With PBEsol, we obtain for Hf2Sr3S7 (I4/mmm) (on the lattice of Ba3Hf2S7) a computed minimum direct energy gap of 0.951 eV. Calculations on XeF2 (I4/mmm) (at 2 GPa) with B1WC yield a computed minimum direct energy gap of 4.215 eV.